DFT results

With r2SCAN+rVV10, we obtain for fcc Al (100)/orthorhombic BaNb₂O₆ (021) (remark: this method failed a lab check: work of separation) a work per unit area to separate the interface into two free surfaces of 0.69 J/m².

Calculations on hexagonal WS₂ (0001)/rhombohedral GeSb₂Te₄ (0001) with r2SCAN+rVV10 yield a work per unit area to separate the interface into two free surfaces of 0.27 J/m², a smallest cross-interface atomic separation of 3.53 angstrom and an interface dipole of 0.06 eV.

With r2SCAN+rVV10, we obtain for bcc Ta (110)/hexagonal Zr (0001) a work per unit area to separate the interface into two free surfaces of 4.17 J/m², a smallest cross-interface atomic separation of 2.74 angstrom and a contact potential difference Φ(film) − Φ(substrate) of 0.56 eV.

Calculations on orthorhombic MgTi₂O₅ (001)/SiC (110) [F-43m] with r2SCAN+rVV10 yield a work per unit area to separate the interface into two free surfaces of 1.77 J/m², a smallest cross-interface atomic separation of 1.46 angstrom and an interface dipole of -0.50 eV.

With r2SCAN+rVV10, we obtain for trigonal BaMg₂As₂ (0001)/rhombohedral RbTmO₂ (0001) a work per unit area to separate the interface into two free surfaces of 0.17 J/m², a smallest cross-interface atomic separation of 3.61 angstrom and an interface dipole of 1.16 eV.

With r2SCAN+rVV10, we obtain for C15 HfMo₂ (111)/apatite Ca₅P₃O₁₂F (0001) (remark: this method failed a lab check: work of separation) a work per unit area to separate the interface into two free surfaces of 1.36 J/m².

Calculations on Pm-3m AuZn(111) on Fm-3m Au(111) with r2SCAN+rVV10 yield a work per unit area to separate the interface into two free surfaces of 2.16 J/m², a smallest cross-interface atomic separation of 2.46 angstrom and a contact potential difference Φ(film) − Φ(substrate) of -0.65 eV.

With r2SCAN+rVV10, we obtain for β-W (111)/hexagonal Ho (0001) a work per unit area to separate the interface into two free surfaces of 4.21 J/m², a smallest cross-interface atomic separation of 2.95 angstrom and a contact potential difference Φ(film) − Φ(substrate) of 1.11 eV.

With r2SCAN+rVV10, we obtain for cubic NbO (100)/rhombohedral TlSbTe₂ (10-11) (remark: this method failed a lab check: work of separation) a work per unit area to separate the interface into two free surfaces of 2.22 J/m².

Calculations on fcc Au (111)/hexagonal K₃Bi (0001) with r2SCAN+rVV10 (remark: this method failed a lab check: work of separation) yield a work per unit area to separate the interface into two free surfaces of 0.95 J/m².

With r2SCAN+rVV10, we obtain for tetragonal SrWO₄ (001)/monoclinic AlGa₃N₄ (010) [wurtzite (11-20)] a work per unit area to separate the interface into two free surfaces of 1.77 J/m², a smallest cross-interface atomic separation of 1.80 angstrom and an interface dipole of -0.23 eV.

With r2SCAN+rVV10, we obtain for Fm-3m CaF2(110) on F-43m AlAs(110) a work per unit area to separate the interface into two free surfaces of 1.21 J/m², a smallest cross-interface atomic separation of 1.80 angstrom and an interface dipole of -2.63 eV.

Calculations on the Ru (0001)–NaF (110) interface with r2SCAN+rVV10 (remark: this method failed a lab check: a work of adhesion's change between two substrates) yield a reversible work per unit area to separate the interface into two free surfaces of 0.60 J/m², an interfacial work of adhesion (bounded above by 2γ of the metal) of 0.60 J/m² and an equilibrium contact angle of 144 degrees.

Calculations on cubic NiAl (110)/hexagonal Mg (0001) with r2SCAN+rVV10 yield a work per unit area to separate the interface into two free surfaces of 2.07 J/m², a smallest cross-interface atomic separation of 2.49 angstrom and a contact potential difference Φ(film) − Φ(substrate) of 1.02 eV.

Calculations on tetragonal CoPt (101)/hexagonal NbB₂ (0001) with r2SCAN+rVV10 yield a work per unit area to separate the interface into two free surfaces of 5.08 J/m², a smallest cross-interface atomic separation of 2.43 angstrom and a contact potential difference Φ(film) − Φ(substrate) of 0.45 eV.

With r2SCAN+rVV10, we obtain for Fd-3m LaMg2(111) on Pnma MoGe2(001) a work per unit area to separate the interface into two free surfaces of 2.81 J/m², a smallest cross-interface atomic separation of 2.72 angstrom and a contact potential difference Φ(film) − Φ(substrate) of -2.20 eV.

With r2SCAN+rVV10, we obtain for zircon-type CaCrO₄ (100)/cubic Ge (111) a work per unit area to separate the interface into two free surfaces of 0.87 J/m², a smallest cross-interface atomic separation of 1.88 angstrom and an interface dipole of 0.53 eV.

Calculations on 1T'-MoTe₂ (001)/hexagonal NbN (10-10) with r2SCAN+rVV10 yield a work per unit area to separate the interface into two free surfaces of 0.46 J/m², a smallest cross-interface atomic separation of 3.29 angstrom and a contact potential difference Φ(film) − Φ(substrate) of -0.95 eV.

Calculations on orthorhombic NiSi (111)/cubic Pd₁₆S₇ (110) with r2SCAN+rVV10 yield a work per unit area to separate the interface into two free surfaces of 3.29 J/m², a smallest cross-interface atomic separation of 2.16 angstrom and a contact potential difference Φ(film) − Φ(substrate) of -0.35 eV.

Calculations on cubic TaN (100)/orthorhombic Cu₂GeTe₃ (010) with r2SCAN+rVV10 yield a work per unit area to separate the interface into two free surfaces of 0.88 J/m², a smallest cross-interface atomic separation of 2.83 angstrom and a contact potential difference Φ(film) − Φ(substrate) of -1.56 eV.

Calculations on cubic BAs (110)/SiO₂ (001) [I-42d] with r2SCAN+rVV10 yield a work per unit area to separate the interface into two free surfaces of 0.74 J/m², a smallest cross-interface atomic separation of 1.44 angstrom and an interface dipole of 0.11 eV.

Calculations on cubic AlAs (110)/tetragonal Th₂N₂Te (101) with r2SCAN+rVV10 yield a work per unit area to separate the interface into two free surfaces of 0.83 J/m², a smallest cross-interface atomic separation of 1.87 angstrom and an interface dipole of 2.17 eV.

Calculations on P63/mmc La(0001) on P2/c YTaO4(001) with r2SCAN+rVV10 (remark: this method failed a lab check: work of separation) yield a work per unit area to separate the interface into two free surfaces of 1.45 J/m².

With r2SCAN+rVV10, we obtain for the Au (111)–Y₂Si₂O₇ (110) interface (remark: this method failed a lab check: a work of adhesion's change between two substrates) a reversible work per unit area to separate the interface into two free surfaces of 0.69 J/m², an interfacial work of adhesion (bounded above by 2γ of the metal) of 0.69 J/m² and an equilibrium contact angle of 116 degrees.